Computed values

Crystal, Space group, Case, Theory, Remark, Result, experimental value
MnCo, P-6m2, "(11-20) surface, 4.9 Å film", WC, doubtful, electron work function 4.28 eV, -
TaHf4S6Te4, P-3m1, "S_i⁰ center, 45-atom simulation cell", vdW-DF-cx, -, N(E) within ~0.4 eV of EF 0.423 states/eV per atom, -
tellurantimony (Sb2Te3), -, "Cl_Te center (6-fold site), 1 out of 21", PBE+D3(BJ), -, calculated occupied-unoccupied gap 0.000 eV, -
HfSeTe, -, "I_Te center in a sheet, I doping level: 8.33%", PBEsol, -, vertical height h between the lowest and highest atoms 3.393 Å; average distance from the dopant site to its 3 nearest neighbors 2.958 Å; relative change in area per atom -0.335 %, -
HfVN2, P-6m2, "(11-20) surface, 8.9 Å film", PBEsol, -, N(E) within ~0.2 eV of EF 0.616 states/eV per atom; spin polarisation near the Fermi level 25.14 %, -
Cr2Nb2CN, P4mm, "Al_Cr center (next to 1 C), 1 out of 8", PBE, -, N(E) within ~0.4 eV of EF 0.535 states/eV per atom; spin polarisation near the Fermi level -1.09 %; total spin moment per cell 0.458 μB; max. atomic spin moment ms 0.289 μB, -
α-B (0001) surface, -, 4.2-Å-thick slab, LDA, -, electron work function 5.32 eV, B (amorphous): work function = 4.45 eV
tetragonal ZrO2 (100) surface, -, 14.3-Å-thick slab, PBEsol, -, conduction band minimum below the vacuum level 2.33 eV, ZrO2 (phase not stated): electron affinity = 2.07 eV
TiNbRu2, Fm-3m, "(110) surface, 4.4 Å film", r2SCAN, doubtful: it includes the strain energy of another functional's geometry, surface energy per unit area 2.22 J m⁻², -
TiSe (100) surface, Pnma, 12.8-Å-thick slab, PBEsol, -, surface energy per unit area 1.77 J m⁻², -
K2BiAsSnS6, P3, -, LDA, -, "mean high-frequency relative permittivity 7.191; n_avg (long-wavelength limit, mean over directions) 2.682", -
CoAuAs2 (10-10) surface, P-3m1, 6.7-Å-thick slab, PBE, -, calculated energy gap 0.00 eV, -
LiGeTaO5, C2/c, "Co_Li center, 1 out of 4", PBE+U, -, total spin moment per cell 2 μB; max. atomic spin moment ms 2.069 μB, -
ZnHgSSe (11-20) surface, P3m1, 8.1-Å-thick slab, PBEsol, -, surface energy per unit area 0.21 J m⁻², -
Ti2ZrHfO8, I-4, "Cu_i⁰ center, 24-atom simulation cell", WC, doubtful, total spin moment per cell 0.331 μB; max. atomic spin moment ms 0.249 μB, -
In2TeSe, R3m, "2D form, 2-layer", PBE+D3(BJ), doubtful, conduction band minimum below the vacuum level 4.30 eV, -